Simulation summary

According to optB88-vdW//rev-vdW-DF2, the reaction Mo(CH3NCH2)* → Mo* + CH3NCH2* on Mo/N-terminated β-Mo2N(001) (remark: this method puts whole depositions too far uphill) has a ΔE_rxn (species adsorbed separately) of -0.02 eV.

At the HSE06 ΔSCF on r2SCAN+rVV10 geometries level, an O atom (bonded to Mo; one of 2 alike) of intact adsorbed MoO2Cl2 on Si0.5Ge0.5(100) with all dimers as OH–Si–Ge–H, alternating in orientation along the row (adsorption density 0.82 nm⁻²) (remark: not checked against measurements; one random arrangement of the alloy; at best metastable, as a reacted form is lower; less sure, as electrons probably drifted into a level that the hole pulls down) shows a ΔEB(O 1s) relative to Mo-bonded O in MoO2Cl2 gas of -3.05 eV.